{"compound": "TiHf2NbC4", "space_group": "P2/m", "system": "neutral Hf-on-Nb antisite, 32-atom cell", "method": "r²SCAN+SOC", "density of states N(E) averaged over approximately E_F ± 0.4 eV [states/eV per atom]": 0.192}
{"compound": "YCu4Ga8", "space_group": "C2/m", "system": "neutral Ga-on-Cu antisite, 26-atom cell", "method": "DFT (r2SCAN)", "density of states N(E) averaged over approximately E_F ± 0.4 eV [states/eV per atom]": 0.279}